Simulation summary

Cu₂Cd(SeO₃)₂Cl₂ (C2/c) by r²SCAN+U → computed least direct gap 2.22 eV
MgMnO(PO₄) (Cc) by hybrid DFT (HSE06) → computed least direct gap 2.99 eV
C₁₇H₂₀Br₂O (P2₁) by hybrid DFT (HSE06) → computed least direct gap 3.54 eV, computed band gap with spin-orbit coupling 3.51 eV
MgIn2S4 (Fd-3m) by hybrid DFT (HSE06) → computed least direct gap 2.75 eV, computed band gap with spin-orbit coupling 2.73 eV
SrTiSi₃O₉ (P6̄c2) by hybrid DFT (HSE06) → computed least direct gap 5.07 eV, computed band gap with spin-orbit coupling 5.02 eV
Li₂CaBr₄ (C2/m) by r²SCAN+rVV10 → computed least direct gap 5.34 eV
Rb₂USe₃S (Immm) by hybrid DFT (HSE06) → computed least direct gap 0.98 eV, computed band gap with spin-orbit coupling 0.58 eV, computed least direct gap with spin-orbit coupling 0.58 eV
Ca₂CuCoN₂ (Pmmm) by hybrid DFT (HSE06) → computed least direct gap 1.26 eV
RhH2F6 (C2/c) by hybrid DFT (HSE06) → computed least direct gap 2.50 eV
Ba₂Lu₂O₅ (P4/mmm) by hybrid DFT (HSE06) → computed least direct gap 3.43 eV, computed band gap with spin-orbit coupling 3.43 eV, computed least direct gap with spin-orbit coupling 3.43 eV
BaAuSbTe₃ (P2₁/m) by hybrid DFT (HSE06) → computed least direct gap 0.90 eV, computed band gap with spin-orbit coupling 0.59 eV, computed least direct gap with spin-orbit coupling 0.71 eV
Na₅SiAs₃ (P2₁/c) by hybrid DFT (HSE06) → computed least direct gap 1.63 eV, computed band gap with spin-orbit coupling 1.60 eV
RbBaGaF6 (P-31c) by DFT (r2SCAN) → computed least direct gap 6.74 eV
C₄H₆N₇NaO₂ (P2₁/c) by hybrid DFT (HSE06) → computed least direct gap 5.15 eV, computed band gap with spin-orbit coupling 5.03 eV
C₉H₁₁AlN₂ (C2/m) by hybrid DFT (HSE06) → computed least direct gap 3.95 eV, computed band gap with spin-orbit coupling 3.84 eV
CsK₂Au₃As₂ (R3̄m) by hybrid DFT (HSE06) → computed least direct gap 1.47 eV, computed band gap with spin-orbit coupling 1.20 eV, computed least direct gap with spin-orbit coupling 1.20 eV